Formula  Case  Theory  Remark  Result
O vacancy at the 180° domain boundary on the (010) plane in polar Pca2₁ Hf$_{0.5}$Zr$_{0.5}$O$_2$  with the tetragonal pattern kept and the polar layers in register, cations ordered in planes that alternate along c, at +1% biaxial strain across the polar axis, charge +2, defect at (0.25, 0.75, 0.25) of the non-polar parent's cell, 3-fold O site, one defect per 53 Å² of wall, wall moving with oxygen staying in its cation tetrahedron  r2SCAN+rVV10  not checked against measurements; the periodic cell distorts the wall's potential step; the wall slides freely from some places; uncorrected for its images' field, which can attract the wall  overall activation energy for the domain wall to cross the defect, easier direction 0.724 eV; overall activation energy for the domain wall to cross the defect, harder direction 0.740 eV
scandium replacing aluminum paired with a vacancy of nitrogen at the 180-degree domain wall on (21-30) in wurtzite AlN  IDB*-type boundary kinked every 2½ cells, advancing by displacement of its kinks, defect in the +1 charge state occupying (0.333, 0.667, 0) and (-0.333, 0.333, 0) of the non-polar parent structure's cell, 82 Å² of wall per defect  r2SCAN+rVV10  not checked against measurements; uncorrected for its images' field, which can attract the wall  overall activation energy for the domain wall to cross the defect, easier direction 1.395 eV; overall activation energy for the domain wall to cross the defect, harder direction 1.416 eV
Y_Zr–V_O pair at the 180° (100) DW in polar o-phase ZrO$_2$ (Pca2_1)  with the tetragonal pattern reversed and the polar layers in register, charge +1, defect at (0, 0, 0) and (0.25, -0.25, -0.25) of the non-polar parent's cell, 3-fold O site, one defect per 51 Å² of wall, wall moving with oxygen crossing the cation plane  HSE06 on r2SCAN+rVV10 geometries  not checked against measurements; the wall slides freely from some places; a well on the path isn't counted; uncorrected for its images' field, which can attract the wall  overall activation energy for the domain wall to cross the defect, easier direction 1.102 eV; overall activation energy for the domain wall to cross the defect, harder direction 1.260 eV
Y in place of Hf paired with a vacancy of O at the 180° domain wall on (100) in polar orthorhombic (Pca21) HfO2  with the tetragonal pattern kept and the polar layers in register, charge +1, defect at (0, 0, 0) and (0.25, -0.25, 0.25) of the non-polar parent's cell, 3-fold O site, one defect per 51 Å² of wall, wall moving with oxygen staying in its cation tetrahedron  HSE06 on r2SCAN+rVV10 geometries  not checked against measurements; the defect changes its form as the wall passes; a layer can be half reversed, so the wall's places are only nominal; the wall slides freely from some places; the fixed cell favours places midway through a step; depends on the cell's width; uncorrected for its images' field, which can attract the wall  overall activation energy for the domain wall to cross the defect, easier direction 0.758 eV; overall activation energy for the domain wall to cross the defect, harder direction 0.875 eV
Si_Hf at the head-to-tail 90° (011) DW in o-HfO$_2$ (Pca21)  twin wall (a,b,c) → (a,c,b), defect of charge 0 at fractional coordinates (0.5, 0.5, 0) of the nonpolar parent phase, one per 74 Å² of wall, no oxygen leaves its cation tetrahedron as the wall moves  HSE06 on r2SCAN+rVV10 geometries  not checked against measurements; the wall slides freely from some places; only estimated from the clean wall's barrier  overall activation energy for the domain wall to cross the defect, easier direction 1.060 eV; overall activation energy for the domain wall to cross the defect, harder direction 1.073 eV
Y_Hf–V_O pair at the 180° (010) DW in polar o-phase Hf$_{0.5}$Zr$_{0.5}$O$_2$ (Pca2_1)  wall migration path with O inside its original cation tetrahedron, cation layers stacked alternately along c, same tetragonal pattern and aligned polar layers across the wall, defect (q = +1) on nonpolar parent sites (0, 0, 0) and (-0.25, -0.25, 0.25), O site of coordination number 3, one defect for every 53 Å² of wall  r2SCAN+rVV10  not checked against measurements; the wall slides freely from some places; only estimated from the clean wall's barrier; uncorrected for its images' field, which can attract the wall  overall activation energy for the domain wall to cross the defect, easier direction 1.352 eV; overall activation energy for the domain wall to cross the defect, harder direction 1.419 eV
complex of one Hf-site Al dopant and one O vacancy at the (011)-oriented head-to-tail 90° domain wall of polar orthorhombic HfO$_2$ (Pca21)  a twin that exchanges b and c, by the operation (a,c,b), charge +1, defect at (0, 0, 0) and (0.25, -0.25, -0.25) of the non-polar parent's cell, 3-fold O site, one defect per 74 Å² of wall, wall moving with oxygen staying in its cation tetrahedron  r2SCAN on r2SCAN+rVV10 geometries  not checked against measurements; the periodic cell distorts the wall's potential step; the wall slides freely from some places; only estimated from the clean wall's barrier; uncorrected for its images' field, which can attract the wall  overall activation energy for the domain wall to cross the defect, easier direction 0.921 eV; overall activation energy for the domain wall to cross the defect, harder direction 0.921 eV
silicon substituted on the hafnium site at the 180° domain wall on (010) in ferroelectric Pca2_1 Hf$_{0.5}$Zr$_{0.5}$O$_2$  with the tetragonal pattern kept and the polar layers in register, cations ordered in planes that alternate along c, at +1% biaxial strain across the polar axis, charge 0, defect at (0, 0, 0) of the non-polar parent's cell, one defect per 53 Å² of wall, wall moving with oxygen staying in its cation tetrahedron  LDA on r2SCAN+rVV10 geometries  not checked against measurements; the defect partly reverses its neighbours; the wall slides freely from some places  overall activation energy for the domain wall to cross the defect, easier direction 1.065 eV; overall activation energy for the domain wall to cross the defect, harder direction 1.065 eV
La_Hf–V_O pair at the 180° (110) DW in polar o-phase Hf$_{0.5}$Zr$_{0.5}$O$_2$ (Pca2_1)  with the tetragonal pattern reversed and the polar layers in register, cations ordered in planes that alternate along c, charge +1, defect at (0, 0, 0) and (0.25, -0.25, 0.25) of the non-polar parent's cell, 3-fold O site, one defect per 74 Å² of wall, wall moving with oxygen crossing the cation plane  r2SCAN on r2SCAN+rVV10 geometries  not checked against measurements; the defect changes its form as the wall passes; a layer can be half reversed, so the wall's places are only nominal; depends on the cell's width; a well on the path isn't counted; uncorrected for its images' field, which can attract the wall  overall activation energy for the domain wall to cross the defect, easier direction 1.385 eV; overall activation energy for the domain wall to cross the defect, harder direction 1.385 eV
N in place of O at the 180° domain wall on (010) in polar orthorhombic (Pca21) Hf0.5Zr0.5O2  with the tetragonal pattern kept and the polar layers in register, cations ordered in planes that alternate along c, charge -1, defect at (0.25, 0.75, 0.25) of the non-polar parent's cell, 3-fold O site, one defect per 53 Å² of wall, wall moving with oxygen staying in its cation tetrahedron  r2SCAN+rVV10  not checked against measurements; the wall slides freely from some places; uncorrected for its images' field, which can attract the wall  overall activation energy for the domain wall to cross the defect, easier direction 0.393 eV; overall activation energy for the domain wall to cross the defect, harder direction 0.409 eV
magnesium–hafnium pair on the aluminum sublattice at the 180-degree (11-20) domain wall in wurtzite-type AlN  armchair IDB, pair at (0.333, 0.667, 0) and (-0.667, -0.333, 0) of nonpolar parent cell, total charge 0, DW area 107 Å²/pair, moving DW kept flat  r2SCAN on r2SCAN+rVV10 geometries  not checked against measurements  overall activation energy for the domain wall to cross the defect, easier direction 2.131 eV; overall activation energy for the domain wall to cross the defect, harder direction 2.131 eV; intrinsic domain-wall motion barrier (no defect) for the same wall area 2.048 eV
Al_Hf–V_O pair at the 180° (010) DW in polar o-phase Hf$_{0.5}$Zr$_{0.5}$O$_2$ (Pca2_1)  wall migration path with O inside its original cation tetrahedron, cation layers stacked alternately along c, same tetragonal pattern and aligned polar layers across the wall, defect (q = +1) on nonpolar parent sites (0, 0, 0) and (0.25, -0.25, 0.25), O site of coordination number 3, one defect for every 53 Å² of wall  HSE06 on r2SCAN+rVV10 geometries  not checked against measurements; the defect partly reverses its neighbours; the wall slides freely from some places; only estimated from the clean wall's barrier; uncorrected for its images' field, which can attract the wall  overall activation energy for the domain wall to cross the defect, easier direction 0.423 eV; overall activation energy for the domain wall to cross the defect, harder direction 0.994 eV
Al_Zr–V_O pair at the 180° (100) DW in polar o-phase ZrO$_2$ (Pca2_1)  with the tetragonal pattern reversed and the polar layers in register, charge +1, defect at (0, 0, 0) and (-0.25, -0.25, 0.25) of the non-polar parent's cell, 3-fold O site, one defect per 51 Å² of wall, wall moving with oxygen crossing the cation plane  LDA on r2SCAN+rVV10 geometries  not checked against measurements; the wall slides freely from some places; uncorrected for its images' field, which can attract the wall  overall activation energy for the domain wall to cross the defect, easier direction 0.874 eV; overall activation energy for the domain wall to cross the defect, harder direction 0.970 eV
B in place of Al paired with Sc in place of Al at the 180° domain wall on (10-10) in wurtzite AlN  the zigzag inversion boundary IDB*, charge 0, defect at (0.333, 0.667, 0) and (-0.667, -0.333, 0) of the non-polar parent's cell, one defect per 93 Å² of wall, wall moving held flat  r2SCAN+rVV10  not checked against measurements  overall activation energy for the domain wall to cross the defect, easier direction 3.300 eV; overall activation energy for the domain wall to cross the defect, harder direction 3.300 eV; intrinsic domain-wall motion barrier (no defect) for the same wall area 3.109 eV
silicon substituted on the zirconium site at the 180° domain wall on (100) in ferroelectric Pca2_1 ZrO$_2$  with the tetragonal pattern reversed and the polar layers in register, charge 0, defect at (0, 0, 0) of the non-polar parent's cell, one defect per 51 Å² of wall, wall moving with oxygen crossing the cation plane  r2SCAN+rVV10  not checked against measurements; the defect partly reverses its neighbours; the wall slides freely from some places; a well on the path isn't counted  overall activation energy for the domain wall to cross the defect, easier direction 0.798 eV; overall activation energy for the domain wall to cross the defect, harder direction 0.828 eV
magnesium–hafnium pair on the gallium sublattice at the 180-degree (10-10) domain wall in wurtzite-type GaN  IDB* (zigzag) domain wall, total defect charge q = 0, defect at x, y, z = (0.333, 0.667, 0) and (-0.333, 0.333, -0.5) in the non-polar parent phase cell, one per 99 Å² of wall area, no bowing or kinks during wall motion  r2SCAN on r2SCAN+rVV10 geometries  not checked against measurements  overall activation energy for the domain wall to cross the defect, easier direction 3.524 eV; overall activation energy for the domain wall to cross the defect, harder direction 3.560 eV; intrinsic domain-wall motion barrier (no defect) for the same wall area 3.418 eV
O vacancy at the 180° domain boundary on the (010) plane in polar Pca2₁ HfO$_2$  DW type: tetragonal pattern conserved with no polar-layer offset, charge: +2, defect position in nonpolar parent cell: (0.25, 0.75, 0.25), site: 3-fold O, DW area per defect: 53 Å², DW motion: O stays in its cation tetrahedron  r2SCAN on r2SCAN+rVV10 geometries  not checked against measurements; the wall slides freely from some places; uncorrected for its images' field, which can attract the wall  overall activation energy for the domain wall to cross the defect, easier direction 0.805 eV; overall activation energy for the domain wall to cross the defect, harder direction 0.825 eV
O vacancy at the 180° domain boundary on the (100) plane in polar Pca2₁ ZrO$_2$  DW type: tetragonal pattern conserved with no polar-layer offset, charge: 0, defect position in nonpolar parent cell: (0.25, 0.75, 0.25), site: 3-fold O, DW area per defect: 51 Å², DW motion: O stays in its cation tetrahedron  r2SCAN on r2SCAN+rVV10 geometries  not checked against measurements; the wall slides freely from some places; the fixed cell favours places midway through a step; depends on the cell's width  overall activation energy for the domain wall to cross the defect, easier direction 0.337 eV; overall activation energy for the domain wall to cross the defect, harder direction 0.347 eV
La_Hf–V_O pair at the 180° (110) DW in polar o-phase HfO$_2$ (Pca2_1)  with the tetragonal pattern reversed and the polar layers in register, charge +1, defect at (0, 0, 0) and (0.25, -0.25, 0.25) of the non-polar parent's cell, 3-fold O site, one defect per 73 Å² of wall, wall moving with oxygen crossing the cation plane  r2SCAN on r2SCAN+rVV10 geometries  not checked against measurements; the wall slides freely from some places; depends on the cell's width; uncorrected for its images' field, which can attract the wall  overall activation energy for the domain wall to cross the defect, easier direction 1.436 eV; overall activation energy for the domain wall to cross the defect, harder direction 1.437 eV
Sc_Ga + Sc_Ga defect pair at the 180° domain wall parallel to (10-10) in hexagonal wurtzite GaN  IDB* (zigzag) domain wall, total defect charge q = 0, defect at x, y, z = (0.333, 0.667, 0) and (-0.333, 0.333, -0.5) in the non-polar parent phase cell, one per 99 Å² of wall area, no bowing or kinks during wall motion  PBEsol on r2SCAN+rVV10 geometries  not checked against measurements  overall activation energy for the domain wall to cross the defect, easier direction 3.530 eV; overall activation energy for the domain wall to cross the defect, harder direction 3.555 eV; intrinsic domain-wall motion barrier (no defect) for the same wall area 3.305 eV
scandium substituted on the zirconium site at the 180° domain wall on (010) in ferroelectric Pca2_1 ZrO$_2$  wall without tetragonal-mode reversal or polar-layer shift, moving with O kept inside its cation tetrahedron, one q = -1 defect per 54 Å² of wall, located at (0, 0, 0) in the non-polar parent cell  LDA on r2SCAN+rVV10 geometries  not checked against measurements; the wall slides freely from some places; uncorrected for its images' field, which can attract the wall  overall activation energy for the domain wall to cross the defect, easier direction 0.371 eV; overall activation energy for the domain wall to cross the defect, harder direction 0.376 eV